First-principles data

With AMSET without the carriers' screening of phonons (r²SCAN's bands fitted to HSE06's, with spin-orbit coupling), we obtain for monoclinic BeGeAsP (Cc, #9) a μp from AMSET at 900 K and 10¹⁹ holes/cm³ of 71 cm2/V·s.